DFT results

Al impurity at the hcp Ru (10-12)[1-210] symmetric tilt GB (1.46 solute atoms per nm²) was studied in RPBE (remark: the same calculation in r2SCAN missed its lab check), where its min. E_seg, E(most stable segregation site) − E(most stable site in bulk Ru) equals -0.54 eV.